{"formula": "B2 MgAg", "sg": "Pm-3m", "case": "+3% uniaxial strain parallel to [110]", "xc": "PBE", "density of states N(E) averaged over approximately E_F ± 0.2 eV [states/eV per atom]": 0.283, "avg. Fermi velocity v_F [10⁵ m/s]": 12.54, "strain energy per atom [meV/atom]": 3.956, "uniaxial stress (tension positive) [GPa]": 2.462}
{"formula": "Li2NiIn", "sg": "F-43m", "case": "+1.2% biaxial strain in the (111) plane", "xc": "r2SCAN", "density of states N(E) averaged over approximately E_F ± 0.2 eV [states/eV per atom]": 0.446, "avg. Fermi velocity v_F [10⁵ m/s]": 7.082}
{"formula": "Sn", "sg": "R-3", "xc": "revPBE", "density of states N(E) averaged over approximately E_F ± 0.2 eV [states/eV per atom]": 0.218}
{"formula": "HfTi3N4", "sg": "Pm-3m", "xc": "PBEsol", "density of states N(E) averaged over approximately E_F ± 0.2 eV [states/eV per atom]": 0.406}
{"formula": "MoSiC₂", "sg": "P-4m2", "case": "+2% biaxial strain parallel to (001)", "xc": "WC", "density of states N(E) averaged over approximately E_F ± 0.2 eV [states/eV per atom]": 0.670, "avg. Fermi velocity v_F [10⁵ m/s]": 3.890}
{"formula": "ordered SnGeSe₁.₅Te₁.₅", "sg": "Cm", "case": "in the Pb₂Ge₂Se₃Te₃ lattice", "xc": "LDA", "density of states N(E) averaged over approximately E_F ± 0.2 eV [states/eV per atom]": 0.446}
{"formula": "FePtNi₂", "sg": "Cmmm", "xc": "LDA", "density of states N(E) averaged over approximately E_F ± 0.2 eV [states/eV per atom]": 1.054, "avg. Fermi velocity v_F [10⁵ m/s]": 2.761, "degree of spin polarisation around E_F [%]": -59.87, "maximum local spin moment [Bohr magnetons]": 2.838}
{"formula": "Sc₃CoC₄", "sg": "Immm", "case": "uniaxially strained by -3% along [100], zero transverse strain", "xc": "PBEsol", "density of states N(E) averaged over approximately E_F ± 0.2 eV [states/eV per atom]": 0.384, "strain energy per atom [meV/atom]": 10.19, "uniaxial stress (tension positive) [GPa]": -10.05}
{"formula": "Ti₂W₃", "sg": "Fmmm", "xc": "WC", "density of states N(E) averaged over approximately E_F ± 0.2 eV [states/eV per atom]": 1.135}
{"formula": "AuAgHg6", "sg": "R-3m", "xc": "PBE", "density of states N(E) averaged over approximately E_F ± 0.2 eV [states/eV per atom]": 0.321}
{"formula": "TiMo₂Si₆", "sg": "C222", "case": "strained +1.5% in shear between [010] and [001]", "xc": "LDA", "density of states N(E) averaged over approximately E_F ± 0.2 eV [states/eV per atom]": 0.371, "strain energy per atom [meV/atom]": 1.422, "shear stress [GPa]": 2.287}
{"formula": "SrVBi₂", "sg": "I4/mmm", "case": "-0.5% biaxial strain parallel to (001)", "xc": "PBEsol", "density of states N(E) averaged over approximately E_F ± 0.2 eV [states/eV per atom]": 0.598, "degree of spin polarisation around E_F [%]": 39.52, "maximum local spin moment [Bohr magnetons]": 2.488, "strain energy per atom [meV/atom]": 0.451, "mean biaxial stress (tension positive) [GPa]": -0.344}